DFT results

PET-MAD-S 1.6+D3(BJ) (machine-learned potential) predicts that F2Rb6STe (space group #225) (remark: doubtful: the cell and its end members may not have kept one structure) has an energy of mixing from Rb3TeF and Rb3SF in the Pm-3m structure of 6.949 meV/atom.